Calculated properties

We ran r2SCAN meta-GGA on the Si-vacancy pair (Si_As–V_Ga) in zinc blende GaAs (defect charge of -2) and found that its average net Bader charge of 3 arsenic atoms at a distance of 2.8 Å from the defect centre is -0.55 e, its average net Bader charge of 3 gallium atoms at a distance of 3.0 Å from the defect centre is 0.51 e, its average net Bader charge of 3 gallium atoms at a distance of 4.1 Å from the defect centre is 0.63 e, its average net Bader charge of 2 gallium atoms at a distance of 4.2 Å from the defect centre is 0.63 e, its average net Bader charge of 3 gallium atoms at a distance of 4.9 Å from the defect centre is 0.64 e and its average net Bader charge of 3 arsenic atoms at a distance of 5.0 Å from the defect centre is -0.66 e.
When substitutional Sb on the Ga site in CuAu-I ordered InGaAs₂ (q = +2, mostly random alloy modeled by alternating In/Ga (001) layers) is calculated with r2SCAN meta-GGA, the average net Bader charge of 4 arsenic atoms at a distance of 2.6 Å from the defect centre is -0.57 e, the average net Bader charge of 4 gallium atoms at a distance of 4.2 Å from the defect centre is 0.68 e, the average net Bader charge of 4 indium atoms at a distance of 4.2 Å from the defect centre is 0.71 e and the average net Bader charge of 3 indium atoms at a distance of 4.3 Å from the defect centre is 0.71 e.